Simulation summary

Compound	Space group	Theory	Result
Cs3KSi4As4Te4	P-43m	DFT (r2SCAN)	D_calc 2.89 g/cc; cohesion energy 3.14 eV atom⁻¹
monoclinic Sc2HfO5	C2/m, #12	DFT (r2SCAN)	D_calc 5.42 g/cc; signed distance to the hull of all other phases (positive above) 122 meV/atom; cohesion energy 7.30 eV atom⁻¹
orthorhombic BaSr2Ta2Si2N8	Pca21, #29	DFT (r2SCAN)	D_calc 5.77 g/cc; signed distance to the hull of all other phases (positive above) 9 meV/atom; cohesion energy 5.96 eV atom⁻¹
orthorhombic NaGdTaNbO7	Imma, #74	DFT (r2SCAN)	D_calc 6.61 g/cc; signed distance to the hull of all other phases (positive above) 86 meV/atom; cohesion energy 6.67 eV atom⁻¹